Calculated properties

Formula, System, Theory, Remark, ΔH_298 with respect to the isolated reactants [kJ/mol]
the reactant complex of the gas-phase protolysis Rh(acac)(cod) + HI → Rh(cod)I + Hacac, "singlet; Hacac: acetylacetone (enol), acac: acetylacetonate, cod: 1,5-cyclooctadiene", PW6B95-D3(BJ)//ωB97X-D3(BJ), not checked against measurements, -38.2
intermediate complex on the reactant side of the transition state for the gas-phase insertion WO2Cl2 + SiF2 → WO2(SiClF2)Cl, spin-zero state, PBE0-D3(BJ)//ωB97X-D3(BJ), not checked against measurements, -44.1
intermediate of the gas-phase reaction Si(OCH3)3(CH2CH2CH3) + Si(NH2)4 → Si(NH2)(OCH3)2(CH2CH2CH3) + Si(NH2)3(OCH3), "singlet, with both the old and the new bonds; second reactant: a molecular model of an amino group; surface modeled: silicon nitride", r2SCAN-D4//ωB97X-D3(BJ), not checked against measurements, 44.4
product complex of the gas-phase ligand exchange Cu(acac)2 + Zn(C2H5)2 → Cu(C2H5)(acac) + Zn(C2H5)(acac), doublet; acac: acetylacetonate, PBE0-D3(BJ)//ωB97X-D3(BJ), not checked against measurements, -57.9